According to r2SCAN molecular dynamics, a recoiling N atom in Si2N2O (sinoite structure, axes c < b < a, bonded to 3 Si, 200-atom cell at 0 K, kicked along [-0.17 1 -0.64], 54° from pointing at a bonded neighbour, on a line that passes 1.4 Å from the Si atom 1.0 Å ahead, one trajectory after a recoil of 17.2 eV) has an elapsed time t at peak PE of 51.4 fs, a recoil atom displacement at peak potential energy of 2.81 Å, a minimum N–N distance reached in the cell of 1.41 Å, a shortest N-O interatomic distance in the supercell during the trajectory of 2.20 Å, a shortest N-Si interatomic distance in the supercell during the trajectory of 1.46 Å and a minimum O–O distance reached in the cell of 2.75 Å. At the r2SCAN molecular dynamics level, a recoiling Si atom in ordered Si0.5Ge0.5 (F-43m) (PKA coordinated by 4 Ge, 144-atom supercell, 0 K, recoil direction [-1 0.15 0.55], 46° from the direction to a bonded neighbor, impact parameter 1.1 Å with the Ge atom 4.5 Å ahead, single trajectory, PKA energy 29.7 eV) shows an elapsed time t at peak PE of 130.4 fs, a recoil atom displacement at peak potential energy of 2.42 Å, a minimum Ge–Ge distance reached in the cell of 2.08 Å, a shortest Ge-Si interatomic distance in the supercell during the trajectory of 1.54 Å and a minimum Si–Si distance reached in the cell of 1.92 Å. According to r2SCAN molecular dynamics, a recoiling S atom in MoS2 (molybdenum disulfide) (2H, bonded to 3 Mo, 150 atoms at 0 K, r2SCAN+rVV10 lattice, kick [-0.11 -0.89 1 -0.55], 104° off bond, 1.1 Å impact parameter with the S atom 4.7 Å ahead, one run after a 14.3 eV kick) has an elapsed time t at peak PE of 50.3 fs, a recoil atom displacement at peak potential energy of 3.28 Å, a minimum Mo–Mo distance reached in the cell of 2.92 Å, a shortest Mo-S interatomic distance in the supercell during the trajectory of 2.00 Å and a minimum S–S distance reached in the cell of 1.74 Å. According to r2SCAN molecular dynamics, a recoiling N atom in BN (boron nitride) (hexagonal BN structure, atom with 3 B neighbours, 192 atoms at 0 K, lattice from r2SCAN+rVV10, recoil direction [0.76 -1 0.24 -0.22] (24° from a bond), passing 0.6 Å from the B atom 1.3 Å along the path, one run with a 32.6 eV recoil) has an elapsed time t at peak PE of 30.8 fs, a recoil atom displacement at peak potential energy of 2.25 Å, a minimum B–B distance reached in the cell of 1.69 Å, a shortest B-N interatomic distance in the supercell during the trajectory of 0.98 Å and a minimum N–N distance reached in the cell of 1.40 Å. At the r2SCAN molecular dynamics level, a recoiling As atom in AlAs (aluminum arsenide) (F-43m) (PKA coordinated by 4 Al, 144-atom supercell, 0 K, recoil direction [1 0.08 0.09], 55° from the direction to a bonded neighbor, impact parameter 1.5 Å with the Al atom 4.5 Å ahead, single trajectory, PKA energy 14.3 eV) shows an elapsed time t at peak PE of 165.4 fs, a recoil atom displacement at peak potential energy of 3.68 Å, a minimum Al–Al distance reached in the cell of 2.61 Å, a shortest Al-As interatomic distance in the supercell during the trajectory of 2.08 Å and a minimum As–As distance reached in the cell of 2.15 Å.